First-principles data

Q: What does PBEsol+D4 give for TlKO2 in R-3m, rhombohedral (remark: doubtful)?
A: The average ε_∞ is 4.989 and the directionally averaged long-wavelength refractive index is 2.234.

Task: estimate the LDA result for CuAgB2S4 in I-4.
Answer: average ε_∞ 8.237, directionally averaged long-wavelength refractive index 2.870 and n_e − n_o -0.112